Q: What does HSE06 give for a Hf<sub>Mo</sub> center in WMoSi<sub>2</sub> (space group P4mm, no. 99) (1 out of 8)?
A: The density of electronic states g(E) within roughly 0.4 eV on either side of the Fermi level is 0.266 states/eV per atom.